First-principles data

| Compound | Symmetry | System | Functional | Strain-induced change in total energy [meV atom⁻¹] | Direction-averaged in-plane stress σ$_{ip}$ (positive for tension) [GPa] |
|---|---|---|---|---|---|
| Cs$_3$RbClI$_3$ | R$\bar{3}$m | +1% equibiaxial strain in (10$\bar{1}$0) | DFT-PBEsol | 0.639 | 0.245 |
| Nb$_3$Co$_3$Ge$_2$Si | P$\bar{6}$2m | -3% biaxial strain in (10$\bar{1}$0), no Poisson relaxation | PET-OMat-S (machine-learned potential) | 37.26 | -15.12 |